{"compound": "KSmP2S6", "space_group": "P21", "system": "at 300 K", "method": "r²SCAN", "a-axis lattice thermal conductivity [W/m·K]": 1.3, "lattice thermal conductivity κ_l in the b direction [W/m·K]": 1.4, "lattice thermal conductivity along the c axis [W/m·K]": 0.56}